DFT results

Q: What does r2SCAN meta-GGA give for a P atom occupying an As lattice site (site 2 of 4) in InGa2Al3As6 (space group R3, no. 146) (substitution level 1/24)?
A: The substitution energy is -0.16 eV.

Q: What does optB88-vdW give for an Au atom occupying a Ge lattice site in GeAs2Te4 (space group R-3m, no. 166) (substitution level 1/4)?
A: The substitution energy is 0.30 eV.

Q: What does DFT (PBEsol) give for a La atom occupying a Ca lattice site in CaCu2O3 (space group Pmmn, no. 59) (substitution level 1/8)?
A: The substitution energy is -1.38 eV.

Q: What does DFT (PBEsol) give for a Bi atom occupying a Ge lattice site in Zr2TiGeO8 (space group P2, no. 3) (substitution level 1/4)?
A: The substitution energy is 2.70 eV.

Q: What does HSE06 hybrid DFT give for a Cd atom occupying an Al lattice site in HfRh4Zn2Al (space group P4/mmm, no. 123) (substitution level 1/4)?
A: The substitution energy is 2.44 eV.

Q: What does HSE06 hybrid DFT give for a vanadium atom occupying an Al lattice site in chalcopyrite AgAlS2 (substitution level 1/8) (remark: doubtful: it includes the strain energy of another functional's geometry)?
A: The substitution energy is 0.25 eV.

Q: What does HSE06 hybrid DFT give for Si substituting for P in GaB4P4Sb (space group I-4) (1 in 16) (remark: doubtful: it includes the strain energy of another functional's geometry)?
A: The substitution energy is 2.00 eV.

Q: What does vdW-DF2 give for a Ge atom occupying a Bi lattice site (next to 1 Sb and 5 Se) in Bi3SbSe3 (space group P2_1/m, no. 11) (substitution level 1/12) (remark: doubtful: it includes the strain energy of another functional's geometry)?
A: The substitution energy is 0.67 eV.

Task: estimate the r²SCAN+SOC result for an Au atom occupying a Hf lattice site in rock salt HfN (substitution level 1/27) (remark: doubtful: it includes the strain energy of another functional's geometry).
Answer: substitution energy 6.01 eV

Q: What does DFT-LDA give for Si substituting for As (site 3 of 5) in In4Ga4P3As5 (space group Pm) (1 in 10) (remark: doubtful: it includes the strain energy of another functional's geometry)?
A: The substitution energy is 1.31 eV.

Task: estimate the vdW-DF2 result for In substituting for Ag in TiAg2 (space group P6/mmm) (1 in 18) (remark: doubtful: it includes the strain energy of another functional's geometry).
Answer: substitution energy -0.22 eV

Task: estimate the r²SCAN+D3(BJ) result for a Zr atom occupying an Y lattice site in YHOS (space group P2_1/m, no. 11) (substitution level 1/8) (remark: doubtful: it includes the strain energy of another functional's geometry).
Answer: substitution energy 2.43 eV

Q: What does HSE06 hybrid DFT give for V substituting for Au in purple plague (AuAl2) (space group Fm-3m) (1 in 8) (remark: doubtful)?
A: The substitution energy is 3.06 eV.

Q: What does PET-OMat-S (machine-learned potential) give for a Co substitutional in fcc Ir (space group Fm-3m, no. 225) (substitution level 1/27)?
A: The substitution energy is 0.14 eV.

Q: What does DFT (PBEsol) give for W substituting for Mo in Ta7Mo (space group P4/mmm) (1 in 4)?
A: The substitution energy is 0.12 eV.

Task: estimate the r2SCAN meta-GGA result for a C atom occupying a N lattice site (next to 3 In and 3 Sc) in ScInN2 (space group C2/c, no. 15) (substitution level 1/16).
Answer: substitution energy 3.61 eV

Task: estimate the r2SCAN meta-GGA result for a Co atom occupying a Mn lattice site (next to 6 Al and 6 Mn) in gamma2-Mn5Al8 (space group R3m, no. 160) (substitution level 1/10).
Answer: substitution energy -0.25 eV

Task: estimate the DFT (PBEsol) result for a Sb atom occupying a Sn lattice site in ZrSnSe4 (space group I-4, no. 82) (substitution level 1/5).
Answer: substitution energy 1.06 eV

Task: estimate the DFT (PBEsol) result for a Ge atom occupying an In lattice site in ZnIn2 (space group Fm-3m, no. 225) (substitution level 1/16) (remark: doubtful).
Answer: substitution energy 0.34 eV

Q: What does PET-OMat-S (machine-learned potential) give for Sc substituting for Ti (site 2 of 2) in La4Ti3O12 (space group R-3) (1 in 6)?
A: The substitution energy is 1.11 eV.

Task: estimate the mBEEF result for Cs substituting for Ba in Ba2HfMoO6 (space group Fm-3m) (1 in 8) (remark: doubtful: it includes the strain energy of another functional's geometry).
Answer: substitution energy 3.29 eV

Q: What does DFT (PBEsol) give for a W atom occupying a Zr lattice site (site 1 of 2) in Hf2Zr2NbN5 (space group C2, no. 5) (substitution level 1/6)?
A: The substitution energy is 3.64 eV.

Task: estimate the PET-OMat-S (machine-learned potential) result for a Se atom occupying a Sb lattice site in Sr3BSbO3 (space group P6_3/mmc, no. 194) (substitution level 1/6).
Answer: substitution energy -1.24 eV

Q: What does BEEF-vdW give for P substituting for Te in Nb3Te2 (space group I4/mmm) (1 in 10)?
A: The substitution energy is -0.37 eV.

Task: estimate the vdW-DF-C09 result for Sb substituting for Se (site 4 of 4) in TaW3S4Se4 (space group Cm) (1 in 8) (remark: doubtful: it includes the strain energy of another functional's geometry).
Answer: substitution energy 2.02 eV

Task: estimate the HSE06 hybrid DFT result for a Bi atom occupying a Se lattice site (site 1 of 3) in a sheet of Hf2PtS3Se3 (substitution level 1/9) (remark: doubtful: it includes the strain energy of another functional's geometry).
Answer: substitution energy 2.00 eV

Task: estimate the r2SCAN meta-GGA result for a Cu atom occupying a Ti lattice site in baddeleyite-type TiO2 (substitution level 1/8).
Answer: substitution energy 10.20 eV

Task: estimate the r²SCAN+SOC result for a W atom occupying a Ti lattice site (site 1 of 2) in Ti4MoC5 (space group R-3m, no. 166) (substitution level 1/16).
Answer: substitution energy 1.51 eV

Q: What does SOGGA11 give for an Ir atom occupying a Pt lattice site (site 2 of 4) in Sc2NbPt9 (space group P4/mmm, no. 123) (substitution level 1/18)?
A: The substitution energy is 0.77 eV.

Q: What does HSE06 hybrid DFT give for a Sc atom occupying a Hf lattice site in CsRbAg2HfSe4 (space group P2, no. 3) (substitution level 1/4) (remark: doubtful: it includes the strain energy of another functional's geometry)?
A: The substitution energy is 1.01 eV.

Q: What does r²SCAN+SOC give for a C atom occupying a P lattice site in BaIrP (space group P2_13, no. 198) (substitution level 1/16) (remark: doubtful: it includes the strain energy of another functional's geometry)?
A: The substitution energy is 3.69 eV.

Q: What does r2SCAN meta-GGA give for a Ta atom occupying a vanadium lattice site (site 2 of 3) in V5Al (space group C2/m, no. 12) (substitution level 1/20)?
A: The substitution energy is 0.27 eV.